Simulation summary

According to r²SCAN, trigonal GaB2Sb3 [No. 156] has a volume per atom of 21.4 Å3/atom.
According to vdW-DF3-opt1, Pd4Au [C2/m] has a volume per atom of 15.3 Å3/atom.
According to r²SCAN, monoclinic Zr2HfO6 [No. 8] has a calculated band gap of 4.47 eV.
At the MACE-MPA-0 (machine-learned potential) level, rhombohedral In3BAsSb3 [No. 160] shows a lowest optical phonon frequency at Γ (imaginary shown as negative) of 30.20 cm-1.